Calculated properties

Hf2 Ta3, (001) film, about 9 Å thick ({433} on the underlying cubic axes) | GGA-PBEsol | electron work function: 3.5 eV
ordered ZrSb<sub>0.5</sub>As<sub>0.25</sub>P<sub>0.25</sub>(11-20) surface in P-3m1, #164, 3.8 Å film | GGA-PBEsol | electron work function: 4.6 eV
Sc7 Y3(010) surface in C2/m, #12, 9.4 Å film | DFT-LDA | electron work function: 3.0 eV
Ca1 Sr5(010) surface in Pmmn, #59, 18.7 Å film | rev-vdW-DF2 | electron work function: 2.5 eV